First-principles data

Formula, System, Functional, Remark, Result
Si(100)-(2×1):Cl with one Cl per dimer atom, "reaction Ru(PhEt)(Et-chd) → Ru(PhEt)* + Et-chd (Ru(PhEt)(Et-chd) = (1-ethyl-1,4-cyclohexadiene)(ethylbenzene)ruthenium), 1.18 nm² cell, gas at 10 Pa", transition-state theory on HSE06-D3(BJ)//r²SCAN+rVV10, r2SCAN+rVV10 missed its lab check on sticking probabilities; a lower path may exist; a spin crossing wasn't calculated; crowded by its periodic images; its electronic state is in doubt, log10 of the reverse rate constant in s⁻¹ (250 °C) 6.9; log10 of the reaction probability per collision (250 °C) -14.5
bare Cu(111) surface, "reaction Co(CO)3(NO) → Co(CO)2(NO)* + CO* at a full inhibitor layer of aniline (bound by aniline → C6H6N* + ½ H2; 5.4 per nm²), 1.48 nm² cell", r²SCAN+rVV10, "not checked against measurements; a surface atom is drawn up, over an unknown barrier; an unconfirmed saddle", "transition-state energy (relative to the separated reactants) 2.24 eV; activation barrier (from the adsorbed state) 2.53 eV; shift of the transition-state energy by the inhibitor (inhibited less uninhibited surface, each at its best site) 3.15 eV"
amorphous HfO₂ surface bearing 6.7 OH groups per nm², "reaction O-H* + HfCl4 → O-HfCl3* + HCl at a full inhibitor layer of CF3C2H4SH (bound by CF3C2H4SH + OH* → C3H4SF3* + H2O; 3.3 per nm²), 1.19 nm² cell, gas at 10 Pa", transition-state theory on HSE06-D3(BJ)//r²SCAN+rVV10, not checked against measurements; an unconfirmed saddle; one patch of a glass that a learned potential made; the separated products may be too high; with estimated vibrations, "log10 of the net rate per site in s⁻¹, ignoring competing reactions (150 °C) 4.2; log10 of the net rate per site in s⁻¹, ignoring competing reactions (250 °C) 4.1; log10 of the net rate per site in s⁻¹, ignoring competing reactions (350 °C) 4.1"
clean TiN(100) surface, "reaction [C11H19O2]* + Ru(EtCp)2 → EtCp* + [C11H19O2]Ru(EtCp)* (Ru(EtCp)2 = bis(ethylcyclopentadienyl)ruthenium) at a full inhibitor layer of 2,2,6,6-tetramethyl-3,5-heptanedione (enol) (bound by Hthd → C11H19O2* + ½ H2; 1.7 per nm²), 1.78 nm² cell, gas at 10 Pa", transition-state theory on rev-vdW-DF2//r²SCAN+rVV10, "not checked against measurements; from a constrained structure, not a true saddle; its electronic state is in doubt; the final products' energy is unknown; with estimated vibrations", "log10 of the net rate per site in s⁻¹, ignoring competing reactions (150 °C) -70.3; log10 of the net rate per site in s⁻¹, ignoring competing reactions (250 °C) -57.1; log10 of the net rate per site in s⁻¹, ignoring competing reactions (350 °C) -48.0"